compound, case, functional, remark, result
"TiN (100), bare", "reaction [CH3O3S]* + Ru(tmm)(CO)3 → [CH3O3S]Ru(tmm)(CO)2* + CO (Ru(tmm)(CO)3 = tricarbonyl(trimethylenemethane)ruthenium) at a full inhibitor layer of methanesulfonic acid (bound by MeSO3H → CH3SO3* + ½ H2; 5.6 per nm²), less one molecule per cell,, A = 1.78 nm² per cell", rev-vdW-DF2//r2SCAN+rVV10, not checked against measurements, energy of the separated products relative to the separated reactants 1.09 eV
non-crystalline HfO2 with 6.7 surface OH groups per square nanometer, "reaction [C6H4N3]* + HfCp(NMe2)3 → NMe2* + [C6H4N3]Hf(C5H5)(NMe2)2* (HfCp(NMe2)3 = (cyclopentadienyl)tris(dimethylamido)hafnium) at a full inhibitor layer of benzotriazole (bound by benzotriazole + OH* → C6H4N3* + H2O; 4.2 per nm²), A = 1.19 nm² per cell", optB88-vdW//r2SCAN+rVV10, "not checked against measurements; a product has no bond to the surface, and might desorb; one patch of a glass that a learned potential made", "reaction energy to the adsorbed products, relative to the separated reactants -0.83 eV"